Calculated properties

At the DD-PBE0 on HSE06 geometries level, Y incorporated on the Hf sublattice neighboring Y incorporated on the Hf sublattice in o-hafnium oxide in Pca2<sub>1</sub> (spin-1/2 center with charge -1 and roughly C1 symmetry) (remark: this charge is never the stable one; the electron may be partly the host's own) shows a total spin population on the Hf atoms of -0.03 electrons, a total spin population on the O atoms of 1.04 electrons and a total spin population on the Y atoms of 0.00 electrons.
According to HSE06 ΔSCF on r2SCAN+rVV10 geometries, an O atom (in C2H6ClO3Si; bonded to O and C; accepting an H bond from O) of the adsorbed product of the step O-SiMe2Cl* + O3 → O-SiMeCl(OOOMe)* (earlier: SiMe2Cl2 binds at O-H and loses Cl as HCl) on α-cristobalite SiO2(101) with 4.9 single silanols per nm² (coverage 0.61 per nm²) (remark: not checked against measurements; the product may have lower forms; less sure, as electrons probably drifted into a level that the hole pulls down) has an O 1s core-level shift with respect to O bound to another O in gaseous O<sub>3</sub> of -1.65 eV.